According to HSE06 on r²SCAN geometries, the O atom (of those within 4 Å) whose 1s level changes most at an O vacancy (charge +2) in low-density amorphous InGaZnO4 (5.53 g/cm³) (remark: such values missed their lab check; a learned potential made the glass; some sites include a lasting rearrangement of the glass) has a mean magnitude of the ¹⁷O quadrupolar coupling constant C_Q over 33 sites of 4.35 MHz, a min abs(C_Q) of ¹⁷O over 33 sites of 1.76 MHz, a largest absolute ¹⁷O quadrupole coupling constant C_Q among 33 sites of 7.17 MHz, a spread (1 s.d.) in the absolute value of the nuclear quadrupole coupling constant C_Q of ¹⁷O among 33 sites of 1.59 MHz and a ¹⁷O C_Q magnitude (mean of the 3 sites with 1 Ga and 3 Zn neighbors) of 2.47 MHz.